[PBEsol ΔSCF on r2SCAN+rVV10 geometries] hydroxylated monoclinic HfO2(-111) surface (2.3 terminal OH/nm², 2.3 bridging OH/nm²), O atom (in C2F3O2; bonded to C, and to Hf of the surface; one of 2 alike) of the adsorbed product of the step OH* + CF3COOH → O2CCF3* + H2O, areal coverage of 0.76 per square nanometer (remark: its lab check passed, but had no case like this; the product may have lower forms): EB(O 1s) (adsorbate-free surface E_vac = 0, calibrated to one experimental line) = 537.61 eV, O 1s BE shift from the substrate signal = 2.26 eV
[HSE06 ΔSCF on r2SCAN+rVV10 geometries] α-cristobalite SiO2(101) with 4.9 single silanols per nm², surface O atom (bonded to Si, and to Si of the adsorbate; 0.1 Å above the adsorbate-free surface's top heavy atom) beside the adsorbed product of the step O-SiMe2(NMe2)* + iPrOH → O-SiMe2(OiPr)* + HNMe2 (earlier: SiMe2(NMe2)2 binds at O-H and loses NMe2 as HNMe2), coverage 0.61 per nm² (remark: its lab check passed, but had no case like this; the product may have lower forms): EB(O 1s) (adsorbate-free surface E_vac = 0, calibrated to one experimental line) = 537.82 eV, O 1s BE shift from the substrate signal = -0.13 eV
[r2SCAN ΔSCF on r2SCAN+rVV10 geometries] bare W(110), O atom (bonded to C, and to W of the surface) of intact adsorbed CO2, coverage 0.88 per nm² (remark: its lab check passed, but had no case like this; at best metastable, as a reacted form is lower): O 1s BE (vs. EF, one-point calibration to experiment) = 530.66 eV
[HSE06 ΔSCF on r2SCAN+rVV10 geometries] OH-terminated amorphous Al2O3 (7.2 OH nm⁻²), surface O atom (bonded to H and Al, and to W of the adsorbate; 0.1 Å below the adsorbate-free surface's top heavy atom) beside intact adsorbed WF6, areal coverage of 0.90 per square nanometer (remark: its lab check passed, but had no case like this; one small patch, and a learned potential made the glass; the surface is metastable, as it has a lower form; a bond of the surface opens): EB(O 1s) (adsorbate-free surface E_vac = 0, calibrated to one experimental line) = 538.21 eV, O 1s BE shift from the substrate signal = 2.22 eV
[PBEsol ΔSCF on r2SCAN+rVV10 geometries] OH-terminated amorphous InGaZnO4 (6.9 OH nm⁻²), surface O atom (bonded to H and Ga, and to Ga of the adsorbate; donating an H bond to O; level with the adsorbate-free surface's top heavy atom) beside intact adsorbed GaMe3, areal coverage of 0.86 per square nanometer (remark: its lab check passed, but had no case like this; one small patch, and a learned potential made the glass; the surface is metastable, as it has a lower form; at best metastable, as a reacted form is lower): EB(O 1s) (adsorbate-free surface E_vac = 0, calibrated to one experimental line) = 536.75 eV, O 1s BE shift from the substrate signal = 2.11 eV
[r2SCAN ΔSCF] W(110)/m-HfO2(010)/W(110) MIM structure with 5.6 added oxygen atoms per nm², O atom (bonded to 3 W at 2.06 to 2.23 Å and 1 Hf at 2.06 Å; 1.2 Å outside the electrode's outer plane) in a stack (remark: atoms' shifts narrowly missed their lab check; one small model of the interface; the oxide's binding energies are probably too high): O 1s BE (vs. EF, calibrated to one measured line) = 531.37 eV
[PBEsol ΔSCF on r2SCAN+rVV10 geometries] (2×1)-reconstructed Si(100) surface with one Si–OH and one Si–H per dimer, all Si–OH on the same side of the row, surface O atom (bonded to H and Si, and to Al of the adsorbate; donating an H bond to O; level with the adsorbate-free surface's top heavy atom) beside intact adsorbed AlEt3, areal coverage of 0.85 per square nanometer (remark: its lab check passed, but had no case like this): EB(O 1s) (adsorbate-free surface E_vac = 0, calibrated to one experimental line) = 537.27 eV
[LAK ΔSCF on r2SCAN geometries] amorphous HfO2 and amorphous SiO2 between TiN(001) electrodes with 1.7 more O per nm², added O atom (bonded to 4 Ti at 1.89 to 1.91 Å; 3.2 Å into the electrode from the electrode's outer plane against the amorphous HfO2) at interstitial O (3.2 Å into the electrode from the electrode's outer plane against the amorphous HfO2) in a stack (remark: atoms' shifts narrowly missed their lab check; one small model of the interface): O 1s BE (vs. EF, calibrated to one measured line) = 530.37 eV
[RPBE ΔSCF on r2SCAN+rVV10 geometries] bare (001) surface of C54-TiSi2, O atom (bonded to C, and to Si and Ti of the surface) of intact adsorbed acetic acid, areal coverage of 0.64 per square nanometer (remark: its lab check passed, but had no case like this; the thin slab distorts; the surface is metastable, as it has a lower form): O 1s BE (vs. EF, one-point calibration to experiment) = 532.01 eV
[r2SCAN ΔSCF on r2SCAN+rVV10 geometries] O-covered Ir(111) (0.25 ML, fcc sites, 2×2), surface O atom (bonded to 3 Ir, and to Hf of the adsorbate; 0.2 Å above the adsorbate-free surface's top heavy atom) beside intact adsorbed HfCp(NMe2)3, areal coverage of 0.98 per square nanometer (remark: its lab check passed, but had no case like this): O 1s BE (vs. EF, one-point calibration to experiment) = 530.12 eV
[PBEsol ΔSCF on r2SCAN+rVV10 geometries] Mo(110) with one threefold-site O atom per two top-layer Mo atoms (2×1 periodicity), surface O atom (bonded to 3 Mo, and to Hf of the adsorbate; 0.1 Å above the adsorbate-free surface's top heavy atom; one of 2 alike) beside intact adsorbed Hf(NMe2)4, areal coverage of 0.89 per square nanometer (remark: its lab check passed, but had no case like this; partly dissociated, with a bond stretched by over 18%; at best metastable, as a reacted form is lower): O 1s BE (vs. EF, one-point calibration to experiment) = 530.97 eV
[PBEsol ΔSCF on r2SCAN+rVV10 geometries] O-precovered Ru(0001) (0.25 ML, hcp sites, 2×2), surface O atom (bonded to 3 Ru, and to Hf of the adsorbate; 0.1 Å above the adsorbate-free surface's top heavy atom) beside intact adsorbed HfF4, areal coverage of 0.99 per square nanometer (remark: its lab check passed, but had no case like this): O 1s BE (vs. EF, one-point calibration to experiment) = 530.80 eV
[r2SCAN ΔSCF on r2SCAN+rVV10 geometries] bare, unpassivated (100) MgO, surface O atom (bonded to 5 Mg, and to Al of the adsorbate; 0.2 Å above the adsorbate-free surface's top heavy atom) beside intact adsorbed AlMe3, areal coverage of 0.71 per square nanometer (remark: its lab check passed, but had no case like this): EB(O 1s) (adsorbate-free surface E_vac = 0, calibrated to one experimental line) = 534.78 eV, O 1s BE shift from the substrate signal = 0.91 eV, initial-state part of BE(O 1s) − BE(substrate O 1s) = 1.03 eV, final-state (screening) contribution to the O 1s binding energy shift from the substrate line = -0.12 eV
[HSE06 ΔSCF on r2SCAN+rVV10 geometries] hydroxylated wurtzite ZnO(0001), with 5.6 bridging OH per nm², surface O atom (bonded to H and 3 Zn; level with the adsorbate-free surface's top heavy atom) beside the adsorbed product of the step OH* + EtSH → SEt* + H2O, coverage 0.92 per nm² (remark: its lab check passed, but had no case like this; the slab has an unscreened polarization field; the slab's own field lowers the top's lines by roughly 0.2 eV against the substrate's; the product may have lower forms): EB(O 1s) (adsorbate-free surface E_vac = 0, calibrated to one experimental line) = 534.41 eV, O 1s BE shift from the substrate signal = 1.29 eV
[r2SCAN ΔSCF] m-phase HfO2(010) film between TiN(001) contacts, O atom (bonded to 3 Hf at 1.99 to 2.15 Å; 2.6 Å from the defect's centre; 4.1 Å into the monoclinic HfO2(010) from the electrode's outer plane) at interstitial N (2.1 Å into the monoclinic HfO2(010) from the electrode's outer plane) in a stack (remark: atoms' shifts narrowly missed their lab check; one small model of the interface; the stack has a lower, rebuilt form; includes a wider rearrangement of the stack; atoms move off their sites; the oxide's binding energies are probably too high): O 1s BE (vs. EF, calibrated to one measured line) = 530.93 eV
[HSE06 ΔSCF on r2SCAN+rVV10 geometries] (-111)-oriented monoclinic ZrO2 after surface hydroxylation (4.5 × 10¹⁴ OH/cm² in bridging sites), surface O atom (bonded to 2 H and Zr; donating an H bond to Br; 1.0 Å above the adsorbate-free surface's top heavy atom) beside reacted HBr (split into Br (on Zr) and H (on O)), areal coverage of 0.75 per square nanometer (remark: its lab check passed, but had no case like this; other products may be lower): EB(O 1s) (adsorbate-free surface E_vac = 0, calibrated to one experimental line) = 538.40 eV, O 1s BE shift from the substrate signal = 3.77 eV
[r2SCAN ΔSCF on r2SCAN+rVV10 geometries] O-terminated TiN(111) (1 ML of O on the sites of the next N layer, with H on one third of the O atoms), O atom (bonded to C and Hf; accepting an H bond from O; one of 4 alike) of intact adsorbed Hf(OMe)4, areal coverage of 1.08 per square nanometer (remark: its lab check passed, but had no case like this; an idealized termination; the hole is probably overscreened in this small cell): O 1s BE (vs. EF, one-point calibration to experiment) = 532.74 eV
[HSE06 ΔSCF on r2SCAN+rVV10 geometries] pristine (101) facet of anatase TiO2, surface O atom (bonded to 2 Ti, and to Hf of the adsorbate; level with the adsorbate-free surface's top heavy atom; one of 2 alike) beside the adsorbed product of the step Hf(NMe2)4 → Hf(NMe2)3* + NMe2*, areal coverage of 0.86 per square nanometer (remark: its lab check passed, but had no case like this; the product may have lower forms): EB(O 1s) (adsorbate-free surface E_vac = 0, calibrated to one experimental line) = 535.66 eV, O 1s BE shift from the substrate signal = 0.02 eV
[RPBE ΔSCF on r2SCAN+rVV10 geometries] gaseous tris(acetylacetonato)rhodium (Rh(acac)3), O atom (bonded to C and Rh; one of 6 alike), single molecule in vacuum (remark: its lab check passed, but lacked some of these elements): O 1s XPS binding energy on the vacuum scale with single-line experimental calibration = 536.68 eV, O 1s chemical shift referenced to the oxygen atom bonded to 2 H in the free H2O molecule = -3.22 eV
[HSE06 ΔSCF on r2SCAN+rVV10 geometries] (0001) surface of 4H-SiC with every top-layer Si atom terminated by a single OH, surface O atom (bonded to H and Si; accepting an H bond from O, donating an H bond to O; level with the surface's top heavy atom; one of 12 alike) (remark: an idealized termination): O 1s XPS binding energy on the vacuum scale with single-line experimental calibration = 536.80 eV